## ordered Cd0.5Hg0.5Te0.75S0.25 (space group P1)
PBEsol results
remark: doubtful: it relaxed to a cell whose proportions differ from the given one's by over 8%
E_form: -0.28 eV atom⁻¹

## Mo-Ni compound MoNi7 (space group Fm-3m)
r2SCAN results
E_form: 0.08 eV atom⁻¹

## Ir-Pt-Al compound Ir3PtAl4 (space group P2/m)
r2SCAN results
E_form: -0.92 eV atom⁻¹

## cobalt titanium selenide (CoTi2Se4) (space group C2/m)
optB88-vdW results
remark: doubtful: it includes the strain energy of another functional's geometry
E_form: -0.93 eV atom⁻¹

## tungsten iridium cobalt silicide (W2IrCo2Si4) (space group P3m1)
r2SCAN results
E_form: -0.20 eV atom⁻¹

## Mn-Cr-Co compound Mn14CrCo (space group P4/mmm)
PBEsol results
E_form: 0.02 eV atom⁻¹

## Co-Pt-Pd-Ni compound Co3Pt2Pd2Ni (space group P-4m2)
r2SCAN results
E_form: -0.07 eV atom⁻¹

## ordered Sn0.5Si3.5C (space group Cm)
rVV10 results
remark: doubtful: it includes the strain energy of another functional's geometry
E_form: 0.26 eV atom⁻¹

## La2PdZnAs2O2 (space group P-4m2)
HSE06 results
remark: doubtful: it includes the strain energy of another functional's geometry
E_form: -2.00 eV atom⁻¹

## platinum silver phosphide (Pt5AgP) (space group P4/mmm)
SCAN results
remark: doubtful: it includes the strain energy of another functional's geometry
E_form: -0.23 eV atom⁻¹

## Ti-Al-Ta-Mn compound TiAl5TaMn2 (space group Cm)
PBEsol results
E_form: -0.21 eV atom⁻¹

## C10H2F4O2Se (space group P-1)
r2SCAN+rVV10 results
remark: doubtful: it includes the strain energy of another functional's geometry
E_form: -0.44 eV atom⁻¹